{"formula": "MoWSi3C5", "sg": "Cm", "xc": "DFT-LDA", "density of states within about 0.4 eV of the Fermi energy [states/eV per atom]": 0.366}
{"formula": "tetragonal BaPd2P4", "sg": "I4/mmm, tetragonal", "case": "(100) face, 10.2 Å thick film", "xc": "r2SCAN-L", "density of states within about 0.2 eV of the Fermi energy [states/eV per atom]": 0.187}
{"formula": "tetragonal HfZr2SnO8", "sg": "P-42m, tetragonal", "xc": "MACE-MPA-0 (machine-learned potential)", "polycrystalline transverse sound velocity [km/s]": 2.410, "Debye temperature (elastic) [K]": 359.7}
{"formula": "monoclinic CoCrP2", "sg": "P2_1/m, monoclinic", "case": "(010) face, 6.1 Å thick film", "xc": "DFT (PBEsol)", "mean nearest-neighbor separation [angstrom]": 2.182, "distance between the top and bottom atomic planes of the slab [angstrom]": 4.764, "closest atom–atom distance [angstrom]": 2.085}
{"formula": "tetragonal TiPd2", "sg": "I4/mmm, tetragonal", "case": "cadmium-on-palladium substitution, sublattice concentration 1/18", "xc": "r2SCAN+rVV10", "density of states within about 0.4 eV of the Fermi energy [states/eV per atom]": 0.548}
{"formula": "orthorhombic SrLaAgSSe2", "sg": "Cmcm, orthorhombic", "case": "arsenic-on-selenium substitution, sublattice concentration 1/12", "xc": "r2SCAN meta-GGA", "remark": "doubtful", "total magnetization of the cell [μB]": 0.333, "maximum site-projected spin moment [μB]": 0.123}
{"formula": "VRh", "sg": "P4/mmm", "case": "Ag substituting for V, 1 in 16", "xc": "r2SCAN+SOC", "energy of substitution [eV]": 1.49}
{"formula": "orthorhombic Al5Ge", "sg": "Cmmm, orthorhombic", "case": "neutral germanium vacancy, 36-site supercell", "xc": "HSE06 hybrid DFT", "density of states within about 0.4 eV of the Fermi energy [states/eV per atom]": 0.369}
{"formula": "cristobalite-like germanium diselenide", "sg": "I-42d, tetragonal", "case": "rhenium-on-germanium substitution, sublattice concentration 1/10", "xc": "EV93", "total magnetization of the cell [μB]": 0.994, "maximum site-projected spin moment [μB]": 0.585}
{"formula": "rhombohedral Ca2Y2Au3", "sg": "R-3m, rhombohedral", "case": "(0001) face, 16.3 Å thick film", "xc": "DFT-LDA", "vacuum work function [eV]": 2.18}
{"formula": "MoSi2C3", "sg": "P63mc", "case": "neutral Cu interstitial, 48-atom cell, from the pure elements", "xc": "rev-vdW-DF2", "remark": "doubtful: it includes the strain energy of another functional's geometry", "defect formation energy [eV]": 3.38}
{"formula": "monoclinic CdSnZnO3", "sg": "P2_1/m, monoclinic", "case": "neutral cadmium on the tin site, vs. pure elements, 24 atoms/cell", "xc": "rVV10", "defect formation energy [eV]": 1.37}
{"formula": "IrIn2BiO8", "sg": "Cmmm", "case": "(010) surface, 3.5 Å film", "xc": "r2SCAN meta-GGA", "remark": "not the ground state", "surface formation energy [J m-2]": 0.79}
{"formula": "monoclinic Ta2Nb2CN3", "sg": "Cm, monoclinic", "xc": "r2SCAN meta-GGA", "density of states within about 0.4 eV of the Fermi energy [states/eV per atom]": 0.305}
{"formula": "orthorhombic YMoO3", "sg": "Pnma, orthorhombic", "xc": "PBEsol+DMFT", "remark": "not the ground state", "largest persistent d-electron local moment in the paramagnet [μB]": 2.651, "maximum instantaneous local moment of a d shell [μB]": 2.848}
{"formula": "rhombohedral Sr3GeN3", "sg": "R-3, rhombohedral", "xc": "r2SCAN meta-GGA", "hole effective mass mh* harmonically averaged over directions [m_e]": 0.944}
{"formula": "orthorhombic Nb11Mo", "sg": "Cmmm, orthorhombic", "xc": "DFT (PBEsol)", "lowest zone-center optical phonon frequency (negative if imaginary) [1/cm]": 105.9}
{"formula": "monoclinic Mn5BeTe6", "sg": "Cm, monoclinic", "xc": "r2SCAN meta-GGA", "remark": "not the ground state", "net spin moment [Bohr magnetons per atom]": 2.08}
{"formula": "monoclinic La8Pd2Se2S3O", "sg": "C2/m, monoclinic", "xc": "MACE-MPA-0 (machine-learned potential)", "G_VRH [GPa]": 27.68, "Young's modulus (Voigt–Reuss–Hill average) [GPa]": 72.94, "highest phonon frequency at q = 0 for the cell used in the calculation [1/cm]": 220.1, "energy relative to the composition-weighted average of La4PdSeS2 and La4PdSeO2 in their P2/m forms [meV/atom]": 22.59, "Poisson's ratio (Voigt–Reuss–Hill average)": 0.318, "vL (polycrystal) [km/s]": 4.018}
{"formula": "Zr3Se2Te4", "sg": "P-3m1", "case": "Ta substituting for Zr (next to 6 Te), 1 in 12", "xc": "r2SCAN+D3(BJ)", "energy of substitution [eV]": 2.04}
{"formula": "trigonal Au4Ag5InSn2", "sg": "P3m1, trigonal", "case": "neutral silver on the indium site, 48-site supercell", "xc": "vdW-DF-cx", "density of states within about 0.4 eV of the Fermi energy [states/eV per atom]": 0.308}
{"formula": "WMo3Cu2Al10", "sg": "Cmmm", "xc": "optB88-vdW", "density of states within about 0.4 eV of the Fermi energy [states/eV per atom]": 0.192}
{"formula": "monoclinic La4Co2Si3Ge", "sg": "Cm, monoclinic", "xc": "r2SCAN meta-GGA", "average volume per atom [A^3/atom]": 22.5}
{"formula": "tetragonal Na6S2O9", "sg": "I4/mmm, tetragonal", "case": "neutral sulfur vacancy, 34-site supercell", "xc": "DFT-LDA", "total magnetization of the cell [μB]": 6, "maximum site-projected spin moment [μB]": 1.405}